First-principles data

Formula, Space group, Functional, Result
monoclinic wolframite-type WCuO4, -, r2SCAN+U+rVV10, shear modulus 61 GPa; modulus of elasticity 163 GPa
triclinic Si2S5, P-1, r2SCAN+rVV10, crystal density 2.07 g cm⁻³; decomposition energy (negative if stable) 21 meV atom⁻¹; cohesive energy E_c 4.20 eV/atom